Simulation summary

compound, space group, system, theory, remark, result
zinc(II) oxide, -, "boron at the zinc position, charge +1, no free-carrier scattering, 1e20 defects/cm³, averaged over directions", r2SCAN + T-matrix and Boltzmann transport, this method missed its lab check on dopants that give free carriers, "κL (300 K, defect mass perturbation only) 42.6 W/(m K)"
amorphous InGaZnO4 with 6.9 OH groups/nm², -, "surface Zn atom (bonded to 3 O, and to Cl of the adsorbate; 3.4 Å below the adsorbate-free surface's top heavy atom) beside intact adsorbed BCl3, at a coverage of 0.86/nm²", PBEsol ΔSCF on r2SCAN+rVV10 geometries, "its lab check passed, but had no case like this; one small patch, and a learned potential made the glass; the surface is metastable, as it has a lower form; its calibration, in a metal, may not carry over; a bond of the surface opens", Zn 2p3/2 core-electron binding energy (CEBE) from the adsorbate-free substrate's vacuum level on a scale anchored to one measured line 1026.20 eV
bare Ir(111), -, "C atom (in C2H5; bonded to 3 H and C) of reacted ZnEt2 (split into C2H5Zn (on Ir) and C2H5 (on Ir)), coverage 0.98 per nm²", r2SCAN on r2SCAN+rVV10 geometries, other products may be lower, "C Bader charge (ground state) -0.03 e; final-state Bader charge of C, including the core-hole charge -1.12 e; change in adsorbate Bader electron population from the ground state to the core-hole state (overestimates electron transfer) 0.51"
near-interface Ge dangling bond with three Ge–Si back bonds in the SiO2/unstrained Si0.75Ge0.25(001) system, -, "0.6 Å into the Si0.75Ge0.25 from interface 2, Fermi level at the VBM of Si0.75Ge0.25, against H2 molecules", HISS, one site in one model; not checked against measurements, "formation energy in charge state +1, referenced to the H-passivated site 1.10 eV; formation energy in charge state 0, referenced to the H-passivated site 0.96 eV; formation energy in charge state -1, referenced to the H-passivated site 1.98 eV"
BaTiO3(001) thin-film capacitor (polar tetragonal P4mm phase) with Co-terminated CoAl(001) electrodes at zero bias (short circuit), -, "16 cation planes thick, ending in TiO2 below and BaO above, CsCl-type CoAl strained to fit the film, abrupt single-domain model, at the top electrode", PBEsol on r2SCAN+rVV10 geometries, "the same calculation in r2SCAN+rVV10 missed its lab check; carriers spilled into the film in r2SCAN+rVV10, so barriers and fields reflect a pinned band edge, not the interface; sensitive to spin; includes any change in the interface's bonding", change in the interfacial barrier EC − EF on ferroelectric switching (P away from minus toward the electrode) 0.58 eV
amorphous In-Ga-Zn-O (In:Ga:Zn = 2:2:1), -, "Ga atom (bonded to 4 O; 2.40 Å from the defect) at interstitial H (charge +1; as a hydroxyl; nearest metals Ga at 2.4 Å, In at 2.5 Å, Ga at 2.7 Å, Ga at 2.8 Å and In at 3.2 Å)", LAK on r2SCAN geometries, such values missed their lab check; a learned potential made the glass, ⁷¹Ga QCC (C_Q) -20.7 MHz
2H-WSe2, P63/mmc, I on Se's site, G0W0@r2SCAN + r2SCAN+rVV10 relaxation energies, not converged with the cell's size; not checked against measurements, donor level (0/1+) above Ev 1.20 eV
atomic C adsorbed on Si-terminated hexagonal MoSi2(10-11), -, -, RPBE//rev-vdW-DF2, the same calculation in rev-vdW-DF2 missed its lab check, formation energy relative to CH4(g) and H2(g) 1.94 eV
the reaction Al(N(CH3)2)3Cl* → Al(N(CH3)2)3* + Cl* on Al-terminated Al3Ti(110), -, -, harmonic transition-state theory on rev-vdW-DF2, this method missed its lab check on barriers, log10 of the forward rate constant in s⁻¹ at 200 °C 5.5; log10 of the forward rate constant in s⁻¹ at 300 °C 7.0; log10 of the forward rate constant in s⁻¹ at 400 °C 8.1; log10 of the backward rate constant in site⁻¹ s⁻¹ at 300 °C and unit coverages 4.1
reaction NO* → N* + O* on N-terminated ε-TaN(10-11), -, -, harmonic transition-state theory on optB88-vdW//rev-vdW-DF2, the same calculation in rev-vdW-DF2 missed its lab check on barriers, log10 of the forward rate constant in s⁻¹ at 200 °C 10.7; log10 of the forward rate constant in s⁻¹ at 300 °C 11.2; log10 of the forward rate constant in s⁻¹ at 400 °C 11.5; log10 of the backward rate constant in site⁻¹ s⁻¹ at 300 °C and unit coverages -14.6
amorphous Al2O3 with 7.2 OH/nm², -, "reaction [CH3O3S]* + MoCl5 → Cl* + [CH3O3S]MoCl4 at a full inhibitor layer of methanesulfonic acid (bound by MeSO3H + OH* → CH3SO3* + H2O; 3.6 per nm²), A = 1.11 nm² per cell", HSE06-D3(BJ)//r2SCAN+rVV10, not checked against measurements; one patch of a glass that a learned potential made; the slab has a lower form, "overall reaction energy, separated reactants to separated products 0.87 eV"
AuPb2, I4/mcm, r2SCAN structure, r2SCAN + Boltzmann transport with a constant mean free path, "this method missed its lab check; the bands' parts of the mean Hall coefficient nearly cancel, so unequal scattering could change even its sign", effective carrier density derived from the magnitude of the averaged Hall coefficient at 295 K 6.76 ×10²² cm⁻³; carrier Hall mobility normalised to a mean free path of 1 nm at 295 K 0.614 cm²/(V s)
HCl adsorbed at the bare (001) face of monoclinic ZrO2, -, "coverage 0.93 per nm², reacted: split into Cl (on Zr) and H (on O), 1 Cl-H bond opened", r2SCAN+rVV10, "not checked against measurements; the surface is metastable, as it has a lower form", "ΔE_ads, reactive, from the gas phase (exothermic < 0) -2.91 eV"
"H-covered Si(110) surface, apart from the reacting sites", -, "reaction SiH2CH3* → SiH* + CH4(g) (elimination from an adsorbed fragment; the group's CH3 leaves with one of its own H atoms) at two bonded surface atoms (Ge-SiH2CH3 and Ge-H), A = 1.25 nm² per surface cell", HSE06-D3(BJ)//r2SCAN+rVV10, not checked against measurements, "activation energy from the start of the reaction path 2.82 eV; Ea,rev (from adsorbed products) 1.11 eV"
non-crystalline Ga2O3, -, "Ga atom (bonded to 5 O at 1.86 to 1.98 Å), undefected host, quenched structure no. 3", HSE06 on r2SCAN geometries, such values missed their lab check; a learned potential made the glass, ⁷¹Ga QCC (C_Q) 10.2 MHz
non-polar orthorhombic (Pbcn) HfO2 with Ba on 3.12% of the cation sites and compensating vacancies on 1.56% of the O sites, -, "clamped to the polar phase's (111) plane at +3% biaxial strain, in its own lowest orientation, one quasi-random Hf31BaO63 cell", r2SCAN, not checked against measurements, energy relative to the polar orthorhombic Pca2_1 film 0.9 meV per formula unit